When La3Mg4Cu4 in Immm is calculated with r²SCAN, the mean Bader basin volume (La) is 25.5 Å³, the mean Bader basin volume (Mg) is 9.2 Å³ and the mean Bader basin volume (Cu) is 33.9 Å³.
We ran r²SCAN on Ho4 N2 S3 in C2/m, monoclinic and found that its mean Bader basin volume (Ho) is 15.3 Å³, its mean Bader basin volume (N) is 18.1 Å³ and its mean Bader basin volume (S) is 29.8 Å³.
We ran r²SCAN+rVV10 on La1 Sb1 Sn1 in Cmcm, orthorhombic and found that its mean Bader basin volume (La) is 23.4 Å³, its mean Bader basin volume (Sn) is 30.6 Å³ and its mean Bader basin volume (Sb) is 33.2 Å³.
We ran r²SCAN+rVV10 on Bi2 Cs2 In1 Na1 in Ibam, orthorhombic and found that its mean Bader basin volume (Cs) is 44.0 Å³, its mean Bader basin volume (Na) is 11.2 Å³, its mean Bader basin volume (In) is 27.4 Å³ and its mean Bader basin volume (Bi) is 57.6 Å³.
When Ca3 Ga1 Ge3 in Imm2, orthorhombic is calculated with r²SCAN, the mean Bader basin volume (Ca) is 15.2 Å³, the mean Bader basin volume (Ga) is 24.4 Å³ and the mean Bader basin volume (Ge) is 32.3 Å³.
We ran r²SCAN on Ge1 Ru1 Te1 in P21/c, monoclinic and found that its mean Bader basin volume (Ge) is 16.8 Å³, its mean Bader basin volume (Ru) is 17.3 Å³ and its mean Bader basin volume (Te) is 24.1 Å³.
We ran r²SCAN+rVV10 on C8H5FeNO2S in P21/m, monoclinic and found that its mean Bader basin volume (N) is 17.1 Å³, its mean Bader basin volume (H) is 5.9 Å³, its mean Bader basin volume (Fe) is 8.9 Å³, its mean Bader basin volume (C) is 10.3 Å³, its mean Bader basin volume (O) is 19.5 Å³ and its mean Bader basin volume (S) is 32.8 Å³.
When santarosaite (copper metaborate) is calculated with r²SCAN, the mean Bader basin volume (Cu) is 12.0 Å³, the mean Bader basin volume (B) is 1.1 Å³ and the mean Bader basin volume (O) is 11.7 Å³.
We ran r²SCAN+rVV10 on CaPb2Cl6 in P42/mnm and found that its mean Bader basin volume (Ca) is 13.3 Å³, its mean Bader basin volume (Pb) is 24.4 Å³ and its mean Bader basin volume (Cl) is 35.7 Å³.
We ran r²SCAN+rVV10 on C5H6N4O3 in P21/c, monoclinic and found that its mean Bader basin volume (C) is 6.5 Å³, its mean Bader basin volume (H) is 3.8 Å³, its mean Bader basin volume (O) is 15.8 Å³ and its mean Bader basin volume (N) is 12.6 Å³.
We ran r²SCAN+U on F6 Mn1 Zn1 in P-31c, trigonal and found that its mean Bader basin volume (Zn) is 8.5 Å³, its mean Bader basin volume (Mn) is 6.2 Å³ and its mean Bader basin volume (F) is 12.7 Å³.
We ran r²SCAN on Ga3 Mg1 Sr4 in Pmm2, orthorhombic and found that its mean Bader basin volume (Sr) is 24.8 Å³, its mean Bader basin volume (Mg) is 35.1 Å³ and its mean Bader basin volume (Ga) is 44.0 Å³.